Calculated properties

Q: What does ωB97M-V//ωB97X-D3(BJ) give for gaseous Mo(NtBu)Cl (name: (tert-butylimido)chloromolybdenum)?
A: The change in the cation's energy on relaxing from the neutral's geometry is -0.47 eV and the change in the anion's energy on relaxing from the neutral's geometry is -0.08 eV.

Task: estimate the DFT-HSE06 result for Ba-doped m-HfO2 (P21/c), 6.25 cat% Ba, with 3.12% compensating O vacancies (σ = 0, single SQS configuration, Hf30Ba2O62).
Answer: mean static permittivity (at fixed strain) 18.6, lowest principal static permittivity (at fixed strain) 15.6, middle principal static permittivity (at fixed strain) 18.5 and highest principal static permittivity (at fixed strain) 21.6

Task: estimate the BEEF-vdW on rev-vdW-DF2 geometries result for an ordered monolayer of the carboxylic acid C7H6O2 (R-COOH → RCOO* + ½ H2, R = phenyl) on bare Co(0001) surface (molecules packed at 3.81 per nm², 2 to a cell) (remark: not checked against measurements).
Answer: reaction energy per molecule (from the uncoated surface and the gas, negative if favourable) -1.05 eV and work function of the uncoated surface 5.14 eV

Q: What does DFT-r2SCAN give for GaN (P63mc, #186) (wurtzite-type, compressed along [10-10] with transverse and shear stresses relaxed to zero)?
A: The true compressive stress (at 0.8% compressive strain) is 2.37 GPa, the true compressive stress (at 2% compressive strain) is 6.01 GPa, the true compressive stress (at 4% compressive strain) is 12.0 GPa, the true compressive stress (at 6% compressive strain) is 17.7 GPa, the true compressive stress (at 8% compressive strain) is 23.2 GPa and the true compressive stress (at 10% compressive strain) is 28.3 GPa.